{"compound": "beta-Si3N4", "system": "P substitutional on Si, charge +1, no free-carrier scattering, 1e20 defects/cm³", "method": "PBEsol (partly with r2SCAN force constants) + T-matrix and Boltzmann transport", "remark": "the same calculation in r2SCAN missed its lab check on dopants that give free carriers; this method makes the pure crystal's conductivity far too high", "mean phonon-defect scattering rate from the mass change alone (2 THz) [ns⁻¹]": 0.0017, "mean phonon-defect scattering rate from the mass change alone (3 THz) [ns⁻¹]": 0.011, "mean phonon-defect scattering rate from the mass change alone (4 THz) [ns⁻¹]": 0.026, "mean phonon-defect scattering rate from the mass change alone (6 THz) [ns⁻¹]": 0.21, "mean phonon-defect scattering rate from the mass change alone (8 THz) [ns⁻¹]": 0.62, "mean phonon-defect scattering rate from the mass change alone (12 THz) [ns⁻¹]": 0.85}
{"compound": "KZrS2", "space_group": "R-3m", "method": "r²SCAN", "remark": "the lattice has imaginary phonons at 295 K in one or more functionals", "lattice constant a (hexagonal axes) [Å]": 3.745, "lattice constant c (hexagonal axes) [Å]": 22.236}
{"compound": "e + Co(CO)(NO) → NO + Co(CO)+ + 2e (dissociative ionization, gas phase)", "method": "ωB97M-V//ωB97X-D3(BJ)", "remark": "not checked against measurements; unsure, as CCSD(T) disagrees; spin-contaminated", "thermochemical threshold energy at 0 K [eV]": 8.50}
{"compound": "a free-standing (100) film of 6 cation layers cut from rock salt (Fm-3m) GaN", "system": "bare", "method": "r2SCAN+rVV10", "remark": "not checked against measurements", "mean bond length of N bound to 5 cations (at the surface) [Å]": 2.11, "mean Bader charge of N bound to 5 cations (at the surface) [e]": -1.65}
{"compound": "hydroxylated (-111) surface of monoclinic HfO2, bearing 2.3 terminal and 2.3 bridging OH groups per square nanometre", "system": "reaction O-Hf(OMe)3* + H2O → O-Hf(OH)(OMe)2* + MeOH (co-reactant's ligand exchange; following O-H* + Hf(OMe)4 → O-Hf(OMe)3* + MeOH; the grafted Hf is bonded to two O of the surface), 1.31 nm² cell", "method": "RPBE//r2SCAN+rVV10", "remark": "not checked against measurements", "adsorption energy before reaction (negative if bound) [eV]": -0.59, "reaction energy (from the separated reactants to the separated products) [eV]": 0.09, "reaction energy (from the separated reactants to the adsorbed products, before desorption) [eV]": 0.10, "desorption energy of the gaseous product [eV]": -0.01}
{"compound": "NEt3 adsorbed on α-cristobalite SiO2(101) with 2.4 OSiMe3 and 2.4 OH per nm²", "system": "coverage 0.61 per nm², intact", "method": "r2SCAN+rVV10", "remark": "not checked against measurements; distant slab atoms move, so it may depend on the cell's size; one of several forms of this termination", "adsorption energy (negative if bound) [eV]": -0.62}
{"compound": "the gas-phase reaction Hacac → CH3C(O)CHCCH2 + H2O", "system": "Hacac: acetylacetone (enol)", "method": "PBE0-D3(BJ)", "magnitude of the transition state's imaginary frequency [cm-1]": 1334, "C-H distance in the transition state (breaking bond) [Å]": 1.631, "C-O distance in the transition state (breaking bond) [Å]": 1.56, "O-H distance in the transition state (forming bond) [Å]": 1.114}
{"compound": "gaseous Hf(NEtMe)4", "method": "PBE0-D3(BJ)", "dipole moment [D]": 0.15, "HOMO energy [eV]": -5.69, "theoretical HOMO-LUMO gap [eV]": 5.45, "zero-point energy [kJ/mol]": 1152.6, "standard entropy at 298 K [J/(mol K)]": 720, "harmonic wavenumber of the strongest infrared band [cm-1]": 2961}